First-principles data

amorphous GaZnO_x (Ga/Zn = 5/1), O atom (bonded to 2 Ga and 1 Zn; 3.57 Å from the defect) at interstitial H (charge -1; as a hydroxyl; nearest metals Ga at 2.3 Å, Ga at 2.4 Å, Ga at 2.4 Å, Zn at 2.7 Å and Ga at 3.1 Å); DFT (r2SCAN) (remark: such values missed their lab check; a learned potential made the glass; metals trap two of the electrons; includes a lasting rearrangement of the glass); C_Q(¹⁷O): 6.17 MHz; quadrupolar asymmetry parameter η<sub>Q</sub>: 0.21
amorphous InZnO_x (In/Zn = 1/2), O atom (bonded to 2 In and 2 Zn; 3.35 Å from the defect) at an O vacancy (charge 0; the missing O was bonded to 2 In and 2 Zn; nearest metals In at 1.5 Å, Zn at 1.9 Å, Zn at 2.4 Å, In at 2.5 Å and Zn at 2.9 Å); HSE06 on r²SCAN geometries (remark: such values missed their lab check; a learned potential made the glass; includes a lasting rearrangement of the glass); C_Q(¹⁷O): -1.77 MHz